Relaxed structures from a DFT study of Al substituting for Cu at the metastable form of the coincidence interface of Al-terminated θ-CuAl2(001) with Ta-terminated WC-type TaN(0001)

They can include metastable forms and reference structures, such as a clean host or a free molecule. Learned potentials proposed many of the starting structures, and made any amorphous part.

A periodic cell (Al63Cu30N45Ta60), relaxed in r2SCAN with the first 48 atoms held:
198
Lattice="6.0007 6.0007 0 -12.0015 6.0007 0 -0.606 -0.1212 23.9864" pbc="T T T"
Cu -1.66 2.664 0.039
Cu 0.031 4.351 0.043
Al -8.391 5.079 0.221
Al -3.814 6.517 0.208
Al -0.982 6.486 0.233
Al 1.763 6.913 0.218
Al -7.09 9.76 0.18
Al -3.794 3.675 0.252
Al -6.525 7.131 0.318
Al -4.448 9.22 0.32
Al 0.665 2.027 0.424
Al 2.387 4.179 0.419
Al 4.504 6.298 0.414
Al -0.2 8.895 1.339
N -9.244 5.205 20.308
N -4.458 6.418 20.344
N -7.236 7.208 20.335
N -5.248 9.198 20.336
N -0.849 2.811 20.407
N -3.647 3.6 20.357
N -6.449 4.395 20.377
N 1.171 4.793 20.398
N -1.64 5.608 20.356
N -12.043 5.995 20.354
N 3.167 6.791 20.399
N 0.359 7.603 20.383
N -10.034 8.004 20.353
N -2.434 8.411 20.378
N -8.046 10.007 20.364
Ta -4.007 1.992 21.831
Ta -2.058 4.021 21.84
Ta -4.83 4.807 21.794
Ta -7.667 5.622 21.779
Ta -0.032 5.969 21.827
Ta -10.415 6.375 21.762
Ta -2.847 6.792 21.793
Ta -8.406 8.381 21.798
Ta -3.663 9.628 21.781
Ta -6.42 10.367 21.802
Ta -1.217 1.165 21.878
Ta 0.796 3.179 21.876
Ta 2.786 5.175 21.927
Ta -5.641 7.603 21.858
Ta -0.816 8.777 21.917
Cu -6.507 4.689 23.848
Cu -2.725 8.471 23.845
Cu -11.469 5.581 23.948
Cu -9.609 7.434 23.943
Cu -8.302 8.498 1.922
Cu -2.86 2.045 1.969
Cu -5.373 5.364 2.041
Cu 0.584 5.568 1.96
Cu -5.806 10.963 1.952
Cu -2.672 8.087 2.06
Al -1.395 4.036 2.496
Al -9.718 6.366 2.535
Al -0.614 1.222 3.029
Al 1.386 3.262 2.979
Al -7.784 4.382 3.173
Al -6.536 7.318 3.206
Al 4.281 4.364 3.288
Al -3.332 6.017 3.33
Al -4.618 9.211 3.252
Al -4.611 3.264 3.357
Al 2.441 6.193 3.361
Al -0.581 7.327 3.393
Cu -8.707 8.187 4.248
Cu -2.604 2.291 4.344
Cu 0.315 5.231 4.298
Cu -5.584 11.263 4.343
Cu -5.638 5.299 4.382
Cu -2.633 8.269 4.44
Al -0.588 3.217 5.436
Al -7.764 6.191 5.354
Al -6.645 9.201 5.441
Al 2.306 4.213 5.471
Al 4.335 6.221 5.512
Al -10.749 7.3 5.462
Al -6.609 3.246 5.583
Al -3.601 4.337 5.64
Al -1.743 6.22 5.636
Al 1.323 7.334 5.591
Al -4.691 7.361 5.56
Al -3.588 10.296 5.595
Cu -2.583 2.268 6.735
Cu 0.308 5.223 6.704
Cu -5.752 5.322 6.734
Cu -8.737 8.144 6.694
Cu -5.67 11.27 6.793
Cu -2.637 8.287 6.912
Al 3.955 4.348 7.617
Al -0.459 7.363 7.763
Al -6.15 8.115 7.908
Al -1.744 4.36 7.959
Al -8.014 6.132 8.011
Al -3.653 6.348 8.034
Al -4.56 3.494 8.051
Al 2.191 6.334 8.098
Al 1.334 3.47 8.187
Al -3.878 9.893 8.319
Al -1.084 0.788 8.351
Al -7.214 3.705 8.443
Al -10.497 6.695 8.504
Cu -5.809 5.747 9.011
Cu -2.701 2.367 9.082
Cu 0.083 5.5 9.128
Cu -8.529 8.377 9.113
Cu -6.116 10.429 9.054
Al 0.423 7.496 10.737
Al -0.865 2.818 10.788
Al -9.333 5.235 10.844
Al -1.663 5.579 10.812
Al -4.391 6.43 10.821
Al -7.152 7.092 10.767
Al -2.403 8.483 10.815
Al -7.899 10.11 10.799
Al -3.66 3.591 10.888
Al -6.413 4.392 10.902
Al 1.349 4.663 10.879
Cu -11.988 6.1 10.873
Al 3.264 6.769 10.883
Al -10.172 7.952 10.887
Al -5.171 9.187 10.879
Ta -1.2 1.184 13.143
Ta -4.014 1.963 13.119
Ta 0.78 3.191 13.118
Ta -2.009 3.98 13.11
Ta -4.808 4.785 13.12
Ta 2.796 5.183 13.115
Ta -7.628 5.585 13.093
Ta -0.01 5.98 13.126
Ta -10.417 6.388 13.143
Ta -2.807 6.792 13.101
Ta -5.618 7.587 13.09
Ta -8.412 8.388 13.098
Ta -0.808 8.775 13.102
Ta -3.61 9.588 13.13
Ta -6.402 10.396 13.132
N -0.83 2.801 14.594
N -3.628 3.589 14.581
N -6.428 4.393 14.572
N 1.179 4.793 14.592
N -9.232 5.196 14.585
N -1.626 5.603 14.578
N -12.029 5.997 14.595
N -4.425 6.401 14.574
N 3.177 6.791 14.59
N -7.231 7.2 14.564
N 0.37 7.588 14.585
N -10.025 8.005 14.582
N -2.418 8.39 14.575
N -5.227 9.199 14.578
N -8.024 9.997 14.578
Ta -1.228 1.196 16.033
Ta -4.027 1.991 16.026
Ta 0.774 3.196 16.031
Ta -2.027 3.994 16.024
Ta -4.825 4.791 16.015
Ta 2.775 5.194 16.032
Ta -7.625 5.592 16.007
Ta -0.024 5.992 16.026
Ta -10.427 6.396 16.021
Ta -2.824 6.792 16.015
Ta -5.626 7.593 16.008
Ta -8.426 8.395 16.011
Ta -0.823 8.791 16.019
Ta -3.624 9.592 16.015
Ta -6.427 10.394 16.02
N -0.834 2.8 17.488
N -3.633 3.595 17.476
N -6.432 4.393 17.467
N 1.169 4.798 17.488
N -9.231 5.197 17.457
N -1.631 5.598 17.476
N -12.039 6.001 17.472
N -4.433 6.398 17.464
N 3.168 6.798 17.489
N -7.231 7.199 17.457
N 0.368 7.598 17.482
N -10.035 8.005 17.47
N -2.427 8.397 17.47
N -5.233 9.196 17.461
N -8.036 10.002 17.472
Ta -1.235 1.199 18.948
Ta -4.035 1.994 18.938
Ta 0.765 3.199 18.946
Ta -2.034 3.997 18.933
Ta -4.835 4.795 18.918
Ta 2.767 5.198 18.949
Ta -7.631 5.595 18.904
Ta -0.031 5.998 18.938
Ta -10.436 6.4 18.905
Ta -2.832 6.798 18.919
Ta -5.634 7.597 18.912
Ta -8.434 8.399 18.914
Ta -0.832 8.796 18.941
Ta -3.631 9.595 18.906
Ta -6.436 10.398 18.916

A periodic cell (Al62Cu31N45Ta60), relaxed in r2SCAN with the first 48 atoms held:
198
Lattice="6.0007 6.0007 0 -12.0015 6.0007 0 -0.606 -0.1212 23.9864" pbc="T T T"
Cu -1.66 2.664 0.039
Cu 0.031 4.351 0.043
Al -8.391 5.079 0.221
Al -3.814 6.517 0.208
Al -0.982 6.486 0.233
Al 1.763 6.913 0.218
Al -7.09 9.76 0.18
Al -3.794 3.675 0.252
Al -6.525 7.131 0.318
Al -4.448 9.22 0.32
Al 0.665 2.027 0.424
Al 2.387 4.179 0.419
Al 4.504 6.298 0.414
Al -0.2 8.895 1.339
N -9.244 5.205 20.308
N -4.458 6.418 20.344
N -7.236 7.208 20.335
N -5.248 9.198 20.336
N -0.849 2.811 20.407
N -3.647 3.6 20.357
N -6.449 4.395 20.377
N 1.171 4.793 20.398
N -1.64 5.608 20.356
N -12.043 5.995 20.354
N 3.167 6.791 20.399
N 0.359 7.603 20.383
N -10.034 8.004 20.353
N -2.434 8.411 20.378
N -8.046 10.007 20.364
Ta -4.007 1.992 21.831
Ta -2.058 4.021 21.84
Ta -4.83 4.807 21.794
Ta -7.667 5.622 21.779
Ta -0.032 5.969 21.827
Ta -10.415 6.375 21.762
Ta -2.847 6.792 21.793
Ta -8.406 8.381 21.798
Ta -3.663 9.628 21.781
Ta -6.42 10.367 21.802
Ta -1.217 1.165 21.878
Ta 0.796 3.179 21.876
Ta 2.786 5.175 21.927
Ta -5.641 7.603 21.858
Ta -0.816 8.777 21.917
Cu -6.507 4.689 23.848
Cu -2.725 8.471 23.845
Cu -11.469 5.581 23.948
Cu -9.609 7.434 23.943
Cu -8.314 8.487 1.94
Cu -2.868 2.047 1.969
Cu 0.58 5.572 1.964
Cu -5.821 10.948 1.95
Cu -5.404 5.365 2.058
Cu -2.683 8.094 2.059
Al -1.397 4.037 2.49
Al -9.74 6.367 2.526
Al -0.621 1.214 3.025
Al 1.386 3.259 2.986
Al -7.795 4.413 3.213
Al 4.271 4.346 3.305
Al -3.349 6.023 3.334
Al -6.601 7.267 3.259
Al -4.662 9.169 3.251
Al -4.618 3.274 3.366
Al 2.438 6.196 3.368
Al -0.592 7.331 3.395
Cu -2.605 2.297 4.343
Cu 0.317 5.244 4.304
Cu -8.72 8.153 4.287
Cu -5.598 11.246 4.333
Cu -5.651 5.297 4.41
Cu -2.647 8.267 4.434
Al -0.591 3.237 5.428
Al 2.291 4.2 5.466
Al 4.332 6.223 5.512
Al -10.774 7.283 5.457
Al -6.668 9.179 5.462
Al -6.624 3.259 5.581
Al -7.755 6.183 5.592
Al -4.698 7.362 5.581
Al 1.319 7.354 5.6
Al -3.61 10.289 5.571
Al -3.586 4.343 5.653
Al -1.738 6.244 5.657
Cu -2.563 2.273 6.732
Cu 0.317 5.254 6.712
Cu -5.705 5.326 6.762
Cu -8.812 8.132 6.755
Cu -5.685 11.259 6.789
Cu -2.636 8.309 6.908
Al 3.931 4.371 7.573
Al -0.474 7.42 7.8
Al -6.315 7.928 7.874
Al -1.713 4.372 7.955
Al -3.608 6.367 8.048
Al -4.545 3.476 8.073
Al 2.199 6.385 8.103
Al 1.356 3.519 8.211
Al -7.252 3.85 8.324
Al -3.935 9.873 8.293
Al -1.024 0.743 8.41
Cu -8.042 6.151 8.382
Al -10.377 6.708 8.368
Cu -5.71 5.695 9.04
Cu -6.184 10.302 9.013
Cu -2.629 2.379 9.072
Cu 0.097 5.541 9.134
Cu -8.507 8.486 9.163
Al -7.12 7.102 10.742
Al -0.864 2.825 10.8
Al -9.265 5.271 10.785
Al -1.653 5.583 10.815
Cu -11.959 6.032 10.842
Al -4.367 6.453 10.833
Al 0.425 7.498 10.756
Al -2.389 8.465 10.799
Al -7.887 10.162 10.824
Al -3.657 3.589 10.869
Al -6.425 4.366 10.89
Al 1.36 4.657 10.874
Al 3.247 6.788 10.879
Al -10.211 7.938 10.856
Al -5.153 9.224 10.869
Ta -1.197 1.183 13.137
Ta -4.012 1.97 13.115
Ta 0.78 3.192 13.116
Ta -2.011 3.985 13.107
Ta -4.805 4.788 13.119
Ta 2.796 5.187 13.116
Ta -7.619 5.591 13.086
Ta -0.007 5.98 13.128
Ta -10.408 6.384 13.12
Ta -2.802 6.797 13.101
Ta -5.61 7.598 13.082
Ta -8.412 8.391 13.075
Ta -0.801 8.777 13.101
Ta -3.598 9.599 13.117
Ta -6.396 10.398 13.135
N -0.83 2.801 14.589
N -3.626 3.592 14.58
N -6.422 4.395 14.569
N 1.181 4.794 14.592
N -9.226 5.2 14.577
N -1.623 5.604 14.578
N -12.023 6 14.588
N -4.422 6.404 14.57
N 3.179 6.795 14.588
N -7.227 7.206 14.554
N 0.373 7.59 14.584
N -10.022 8.005 14.57
N -2.415 8.395 14.572
N -5.218 9.203 14.572
N -8.024 9.998 14.572
Ta -1.225 1.197 16.029
Ta -4.024 1.993 16.025
Ta 0.776 3.197 16.028
Ta -2.025 3.996 16.023
Ta -4.822 4.794 16.013
Ta 2.777 5.195 16.03
Ta -7.622 5.596 16.002
Ta -0.023 5.993 16.026
Ta -10.424 6.399 16.013
Ta -2.822 6.795 16.014
Ta -5.623 7.597 16.002
Ta -8.423 8.397 16.003
Ta -0.821 8.794 16.017
Ta -3.62 9.595 16.01
Ta -6.424 10.396 16.016
N -0.832 2.8 17.486
N -3.631 3.597 17.475
N -6.431 4.396 17.465
N 1.171 4.798 17.487
N -9.229 5.199 17.453
N -1.629 5.599 17.476
N -12.036 6.003 17.469
N -4.432 6.4 17.462
N 3.17 6.799 17.488
N -7.23 7.201 17.453
N 0.37 7.599 17.481
N -10.033 8.005 17.465
N -2.425 8.399 17.468
N -5.231 9.198 17.458
N -8.035 10.002 17.469
Ta -1.234 1.2 18.946
Ta -4.034 1.994 18.938
Ta 0.766 3.199 18.945
Ta -2.033 3.997 18.933
Ta -4.834 4.796 18.917
Ta 2.768 5.198 18.948
Ta -7.631 5.596 18.901
Ta -0.03 5.998 18.937
Ta -10.435 6.401 18.902
Ta -2.831 6.799 18.918
Ta -5.633 7.598 18.91
Ta -8.433 8.4 18.911
Ta -0.831 8.797 18.94
Ta -3.63 9.597 18.904
Ta -6.435 10.399 18.914

A slab (Al63Cu30N45Ta60), relaxed in r2SCAN with the first 48 atoms held:
198
Lattice="6.0007 6.0007 0 -12.0015 6.0007 0 0 0 35.87" pbc="T T F"
N 1.967 2.003 13.746
N -9.244 5.205 13.701
N -1.64 5.608 13.749
N 5.959 5.995 13.748
N -4.458 6.418 13.737
N -7.236 7.208 13.728
N -5.248 9.198 13.729
N -0.849 2.811 13.8
N -3.647 3.6 13.75
N 3.955 4.006 13.758
N -6.449 4.395 13.77
N 1.171 4.793 13.791
N 3.167 6.791 13.792
N 0.359 7.603 13.777
N -2.434 8.411 13.771
Ta -2.058 4.021 15.233
Ta -4.83 4.807 15.187
Ta -7.667 5.622 15.172
Ta -0.032 5.969 15.22
Ta -10.415 6.375 15.155
Ta -2.847 6.792 15.186
Ta 1.994 7.993 15.224
Ta -8.406 8.381 15.191
Ta -3.663 9.628 15.174
Ta -6.42 10.367 15.196
Ta -1.217 1.165 15.271
Ta 0.796 3.179 15.269
Ta 2.786 5.175 15.32
Ta -5.641 7.603 15.251
Ta -0.816 8.777 15.311
Cu -6.507 4.689 17.241
Cu -2.725 8.471 17.238
Cu -9.609 7.434 17.337
Cu -5.468 11.582 17.341
Cu -2.266 2.542 17.418
Cu -0.575 4.23 17.422
Al -4.4 3.554 17.631
Al -8.997 4.958 17.6
Al -4.42 6.395 17.588
Al -1.588 6.365 17.612
Al 1.157 6.792 17.597
Al -7.696 9.639 17.56
Al -7.13 7.01 17.697
Al -5.054 9.099 17.7
Al 0.059 1.906 17.804
Al 1.781 4.058 17.799
Al 3.898 6.176 17.794
Al -0.806 8.773 18.719
Al 0.403 1.555 4.409
Ta -1.271 1.194 6.507
Ta 0.768 3.232 6.506
Ta -2.046 4.008 6.507
Ta -4.843 4.804 6.504
Ta 2.753 5.21 6.513
Ta -7.635 5.598 6.5
Ta -0.036 6.008 6.516
Ta -10.41 6.371 6.507
Ta -2.843 6.804 6.504
Ta -5.647 7.608 6.501
Ta 1.954 7.998 6.517
Ta -8.439 8.405 6.495
Ta -0.839 8.801 6.505
Ta -3.637 9.596 6.5
Ta -6.444 10.401 6.494
N 1.962 2.008 7.972
N -0.85 2.811 7.983
N -3.644 3.605 7.983
N 3.958 4.004 7.973
N -6.441 4.402 7.978
N 1.158 4.817 7.991
N -9.233 5.193 7.977
N -1.644 5.606 7.984
N 5.954 6 7.972
N -4.441 6.403 7.977
N 3.145 6.804 7.991
N -7.241 7.205 7.972
N 0.357 7.605 7.989
N -2.441 8.403 7.978
N -5.244 9.203 7.972
Ta -1.238 1.201 9.415
Ta 0.761 3.2 9.414
Ta -2.037 3.999 9.414
Ta -4.836 4.798 9.406
Ta 2.762 5.2 9.42
Ta -7.636 5.598 9.399
Ta -0.037 5.999 9.419
Ta -10.441 6.402 9.399
Ta -2.836 6.798 9.406
Ta -5.637 7.598 9.4
Ta 1.963 7.999 9.419
Ta -8.439 8.401 9.401
Ta -0.835 8.797 9.41
Ta -3.636 9.597 9.399
Ta -6.439 10.4 9.402
N -9.241 5.201 10.847
N 1.957 2.007 10.858
N -0.84 2.802 10.877
N -3.64 3.6 10.87
N 3.958 4.005 10.862
N -6.44 4.397 10.861
N 1.161 4.801 10.879
N -1.639 5.602 10.87
N 5.955 6.005 10.858
N -4.441 6.402 10.859
N 3.161 6.802 10.88
N -7.241 7.203 10.851
N 0.36 7.602 10.875
N -2.436 8.402 10.861
N -5.242 9.202 10.852
Ta -1.239 1.201 12.337
Ta 0.761 3.2 12.336
Ta -2.038 3.999 12.325
Ta -4.84 4.798 12.312
Ta 2.763 5.199 12.34
Ta -7.637 5.597 12.296
Ta -0.035 6 12.33
Ta -10.441 6.402 12.293
Ta -2.837 6.801 12.311
Ta -5.639 7.6 12.304
Ta 1.962 7.997 12.331
Ta -8.439 8.402 12.305
Ta -0.837 8.799 12.334
Ta -3.636 9.598 12.296
Ta -6.441 10.401 12.306
Cu -3.444 1.914 19.345
Cu 0.038 5.397 19.349
Cu -8.824 8.341 19.326
Cu -6.385 10.778 19.32
Cu -5.932 5.178 19.442
Cu -3.216 7.881 19.435
Al -1.915 3.869 19.833
Al -10.277 6.231 19.869
Al -1.155 1.065 20.374
Al 0.877 3.104 20.385
Al -8.312 4.28 20.587
Al -7.079 7.106 20.641
Al -5.154 9.032 20.625
Al 3.75 4.203 20.732
Al -3.878 5.828 20.72
Al 1.9 6.052 20.736
Al -5.176 3.082 20.756
Al -1.123 7.124 20.755
Cu -3.098 2.157 21.704
Cu -0.196 5.052 21.707
Cu -9.188 8.017 21.657
Cu -6.07 11.129 21.662
Cu -6.147 5.104 21.812
Cu -3.153 8.108 21.793
Al 0.81 1.135 22.851
Al -1.083 3.04 22.889
Al 1.857 4.101 22.905
Al 3.841 6.071 22.901
Al -7.1 9.033 22.924
Al -8.188 6.039 22.999
Al -2.203 6.052 23.044
Al -5.182 7.119 22.993
Al 0.794 7.148 22.996
Al -1.124 9.08 23.002
Al -4.087 10.143 22.986
Al -4.102 4.17 23.063
Cu -3.125 2.092 24.111
Cu -0.158 5.074 24.139
Cu -9.17 8.09 24.074
Cu -6.143 11.095 24.077
Cu -6.165 5.092 24.245
Cu -3.163 8.085 24.192
Al 3.807 4.118 25.242
Al -10.106 6.043 25.248
Al -1.07 1.137 25.266
Al 0.801 3.019 25.284
Al -2.211 4.131 25.338
Al 1.92 6.019 25.282
Al -5.222 9.032 25.334
Al -5.203 3.038 25.363
Al -8.224 4.132 25.394
Al -4.131 6.013 25.417
Al -7.129 7.132 25.37
Al -1.1 7.13 25.383
Cu -9.16 8.079 26.549
Cu -6.143 11.089 26.526
Cu -3.112 2.053 26.569
Cu -0.156 5.056 26.619
Cu -3.172 8.068 26.592
Cu -6.175 5.1 26.745
Al -0.994 2.91 27.523
Al 1.952 4.157 27.521
Al -8.403 5.936 27.533
Al 3.814 5.989 27.512
Al 0.801 7.124 27.53
Al 0.85 1.071 27.575
Al -2.261 5.885 27.586
Al -7.181 9.128 27.573
Al -5.352 7.289 27.708
Al -1.075 8.997 27.716
Al -4.269 3.792 27.821
Al -4.28 10.048 27.797
Al -3.111 8.034 29.182
Al -4.159 5.676 29.548

A slab (Al62Cu31N45Ta60), relaxed in r2SCAN with the first 48 atoms held:
198
Lattice="6.0007 6.0007 0 -12.0015 6.0007 0 0 0 35.87" pbc="T T F"
N 1.967 2.003 13.746
N -9.244 5.205 13.701
N -1.64 5.608 13.749
N 5.959 5.995 13.748
N -4.458 6.418 13.737
N -7.236 7.208 13.728
N -5.248 9.198 13.729
N -0.849 2.811 13.8
N -3.647 3.6 13.75
N 3.955 4.006 13.758
N -6.449 4.395 13.77
N 1.171 4.793 13.791
N 3.167 6.791 13.792
N 0.359 7.603 13.777
N -2.434 8.411 13.771
Ta -2.058 4.021 15.233
Ta -4.83 4.807 15.187
Ta -7.667 5.622 15.172
Ta -0.032 5.969 15.22
Ta -10.415 6.375 15.155
Ta -2.847 6.792 15.186
Ta 1.994 7.993 15.224
Ta -8.406 8.381 15.191
Ta -3.663 9.628 15.174
Ta -6.42 10.367 15.196
Ta -1.217 1.165 15.271
Ta 0.796 3.179 15.269
Ta 2.786 5.175 15.32
Ta -5.641 7.603 15.251
Ta -0.816 8.777 15.311
Cu -6.507 4.689 17.241
Cu -2.725 8.471 17.238
Cu -9.609 7.434 17.337
Cu -5.468 11.582 17.341
Cu -2.266 2.542 17.418
Cu -0.575 4.23 17.422
Al -4.4 3.554 17.631
Al -8.997 4.958 17.6
Al -4.42 6.395 17.588
Al -1.588 6.365 17.612
Al 1.157 6.792 17.597
Al -7.696 9.639 17.56
Al -7.13 7.01 17.697
Al -5.054 9.099 17.7
Al 0.059 1.906 17.804
Al 1.781 4.058 17.799
Al 3.898 6.176 17.794
Al -0.806 8.773 18.719
Ta -1.244 1.205 6.514
Ta 0.756 3.206 6.514
Ta -2.041 4.003 6.514
Ta -4.841 4.802 6.507
Ta 2.757 5.206 6.515
Ta -7.642 5.603 6.5
Ta -0.041 6.003 6.515
Ta -10.445 6.406 6.503
Ta -2.84 6.802 6.507
Ta -5.642 7.604 6.5
Ta 1.959 8.003 6.515
Ta -8.445 8.406 6.504
Ta -0.84 8.802 6.508
Ta -3.642 9.604 6.5
Ta -6.445 10.406 6.504
N 1.955 2.007 7.98
N -0.843 2.805 7.99
N -3.642 3.603 7.987
N 3.955 4.007 7.981
N -6.442 4.402 7.979
N 1.157 4.805 7.99
N -9.245 5.205 7.973
N -1.641 5.603 7.987
N 5.955 6.007 7.98
N -4.442 6.403 7.978
N 3.157 6.805 7.991
N -7.245 7.206 7.973
N 0.359 7.604 7.988
N -2.441 8.404 7.979
N -5.245 9.206 7.974
Ta -1.239 1.199 9.416
Ta 0.762 3.2 9.416
Ta -2.037 3.998 9.415
Ta -4.837 4.797 9.406
Ta 2.762 5.2 9.417
Ta -7.637 5.598 9.396
Ta -0.036 5.998 9.416
Ta -10.44 6.4 9.399
Ta -2.836 6.798 9.406
Ta -5.637 7.599 9.397
Ta 1.964 7.998 9.416
Ta -8.439 8.401 9.401
Ta -0.836 8.798 9.41
Ta -3.637 9.599 9.396
Ta -6.439 10.401 9.402
N -9.241 5.202 10.846
N 1.957 2.007 10.859
N -0.841 2.802 10.879
N -3.64 3.599 10.87
N 3.957 4.005 10.863
N -6.441 4.398 10.861
N 1.161 4.802 10.88
N -1.638 5.602 10.87
N 5.955 6.005 10.86
N -4.441 6.402 10.858
N 3.16 6.801 10.881
N -7.241 7.203 10.851
N 0.36 7.602 10.876
N -2.436 8.402 10.862
N -5.242 9.202 10.851
Ta -1.239 1.201 12.338
Ta 0.761 3.2 12.337
Ta -2.037 3.999 12.325
Ta -4.84 4.797 12.311
Ta 2.763 5.199 12.34
Ta -7.637 5.597 12.295
Ta -0.035 6 12.329
Ta -10.441 6.402 12.293
Ta -2.836 6.801 12.311
Ta -5.639 7.6 12.303
Ta 1.962 7.996 12.33
Ta -8.439 8.402 12.305
Ta -0.837 8.799 12.333
Ta -3.636 9.598 12.295
Ta -6.441 10.4 12.306
Cu -8.828 8.352 19.328
Cu -6.39 10.787 19.327
Cu -3.437 1.901 19.352
Cu -5.908 5.179 19.43
Cu 0.052 5.402 19.353
Cu -3.227 7.887 19.43
Al -1.9 3.854 19.826
Al -10.282 6.243 19.872
Al -1.164 1.049 20.388
Al 0.898 3.118 20.384
Al -8.324 4.283 20.57
Al -7.095 7.108 20.625
Al -5.17 9.047 20.631
Al -5.158 3.081 20.747
Al -3.856 5.816 20.714
Al 3.768 4.193 20.759
Al 1.915 6.046 20.759
Al -1.12 7.126 20.755
Cu -3.082 2.156 21.729
Cu -0.2 5.038 21.711
Cu -9.198 8.023 21.673
Cu -6.071 11.145 21.697
Cu -6.156 5.11 21.781
Cu -3.159 8.118 21.773
Al 0.818 1.126 22.932
Al 1.876 4.116 22.926
Al 3.857 6.082 22.944
Al -1.083 3.037 22.959
Al -8.212 6.048 22.981
Al -2.211 6.051 23.036
Al -5.184 7.129 22.956
Al 0.816 7.163 22.998
Al -7.087 9.059 22.96
Al -1.121 9.078 22.964
Al -4.106 10.168 23
Al -4.086 4.164 23.059
Cu -0.157 5.083 24.128
Cu -9.157 8.102 24.098
Cu -3.163 8.109 24.148
Cu -3.122 2.103 24.177
Cu -6.161 5.093 24.172
Cu -6.146 11.099 24.177
Al -1.122 1.095 25.315
Al 0.791 3.012 25.276
Al 3.817 4.117 25.291
Al -8.239 4.162 25.335
Al -4.116 6.047 25.343
Al 1.909 6.035 25.259
Al -10.139 6.077 25.323
Al -7.083 7.159 25.271
Al -1.056 7.196 25.281
Al -5.189 9.085 25.347
Al -5.15 3.063 25.361
Al -2.203 4.131 25.401
Cu -3.177 8.117 26.542
Cu -6.181 5.078 26.603
Cu -0.15 5.074 26.571
Cu -9.116 8.098 26.573
Cu -3.068 2.088 26.746
Cu -6.21 11.122 26.797
Al -2.137 6.155 27.509
Al 0.754 7.198 27.494
Al -6.893 8.798 27.512
Al 3.307 5.557 27.563
Al -8.176 6.009 27.551
Al -1.123 9.058 27.702
Cu -0.933 1.39 27.776
Al -4.318 4.029 27.8
Al 1.35 3.61 27.86
Al -5.028 6.844 27.899
Al -4.168 10.001 27.851
Al -10.656 6.754 27.96
Al -1.574 3.692 28.235
Al -3.03 8.005 29.296
Al -3.208 5.369 29.793
